First-principles data

formula  space group  case  method  result
C₁₆H₁₁ClO  P1  -  MS1  calculated lowest direct band-gap energy E_dir 2.457 eV
Sn₂ZrS₃Te₃  P3m1  +0.8% uniaxial strain along [11-20]  mTASK  DOS within ~0.2 eV of EF 0.146 states/eV per atom